Compound & Symmetry & Theory & Result \\
\hline
Ga3InN4 & Pc, No. 7 & GLLB-SC & electron band mass 0.14 m_0 \\
TiRb2Cl4Br2 & Imm2, No. 44 & HSEsol & theoretical Eg^dir 2.712 eV \\
CaSrAsI & Pmm2, No. 25 & r²SCAN+D3(BJ)-ATM & electron band mass 0.32 m_0 \\
Pb3C2Ge & P3m1, No. 156 & PET-OMat-S (machine-learned potential) & bulk modulus 53 GPa \\